Ag2BeSiS4 (I-4, No. 82) / HSE06 with spin-orbit coupling where it matters, at 300 K / hole density-of-states effective mass (HSE06) 2.54 m0
chalcopyrite ZnSiAs2 (I-42d) / HSE06 with spin-orbit coupling where it matters, at 300 K / hole density-of-states effective mass (HSE06) 0.34 m0
AgSbSe (Pnma) / HSE06 with spin-orbit coupling where it matters, at 300 K / hole density-of-states effective mass (HSE06) 0.29 m0
zinc-blende AlN / HSE06 with spin-orbit coupling where it matters, at 300 K / hole density-of-states effective mass (HSE06) 6.87 m0
MgHgZn2Se4 (I-42m, No. 121) / HSE06 with spin-orbit coupling where it matters, at 300 K / hole density-of-states effective mass (HSE06) 0.68 m0